Cr₂Y₂S₅ [Pca2₁, No. 29]; r2SCAN+rVV10; crystallographic density D_x 4.11 g cm⁻³; energy relative to the most stable decomposition products 25 meV/atom; cohesive energy per atom 5.23 eV per atom